Simulation summary

LAK on r2SCAN geometries gives In<sub>2</sub>O<sub>3</sub>:Pb (Ia-3, [Pb] = 9.5×10²⁰ cm⁻³, 3.12% of In sites) (uncharged dopants in a regular array, each next to 6 oxygen atoms, r2SCAN lattice as before doping, point symmetry 2 at the dopant, SOC ignored) (remark: not checked against measurements; another form is close in energy, and other methods may prefer it; its carriers are neither clearly free nor bound; the conduction band edge is ill-defined) a shift on doping of the lowest level into which the conduction band edge splits (majority spin) of -0.345 eV, a spectral weight of the lowest level into which the conduction band edge splits (majority spin) of 82 %, a shift on doping of the second-lowest level into which the conduction band edge splits (majority spin) of 1.115 eV and a spectral weight of the second-lowest level into which the conduction band edge splits (majority spin) of 17 %.